Calculations on K2InPu3O12 in C2 with r²SCAN yield a volume of 18 Å³/atom.

With r²SCAN, we obtain for Hf2Pd3Au3 in R32 a unscreened plasma energy of free electrons of 4.07 eV, a lowest plasmon of 0.92 eV, a width of clear window above plasmon of 0.00 eV, a sunlight absorbed by an opaque piece of 50 %, a daylight through a 10 nm film of 17 % and a width of hyperbolic range of 0.00 eV.